{"formula": "bare amorphous InGaZnO4", "case": "etch step (*Br)(*OH)GaBr2 → the surface without it + GaBr3(g) (GaBr3 leaving; once the site has reacted with 3 HBr), at the Ga that starts bonded to O at 1.93, Br at 2.28, Br at 2.28 and Br at 2.39 Å, whose 1.93 Å bond breaks, 1.16 nm² cell", "xc": "r²SCAN+rVV10", "remark": "it's only for a move to another site; one patch of a glass that a learned potential made; the saddle may be that of another motion", "scissile Ga–O bond length in the transition structure [Å]": 3.74, "scissile Br–Zn bond length in the transition structure [Å]": 4.71}